| Formula | Case | Method | Remark | ΔE_seg with respect to the film centre (negative favours segregation) [eV per Gd] |
|---|---|---|---|---|
| freestanding (111)-oriented monoclinic ZrO2 (P21/c) thin film with a thickness of 6 cation layers | bare, doped with 2 Gd for Zr and 1 O vacancy per 49 Å² cell, dopants in the outermost cation layer | PBEsol on r2SCAN+rVV10 geometries | the same calculation in r2SCAN+rVV10 missed its lab check | -0.880 |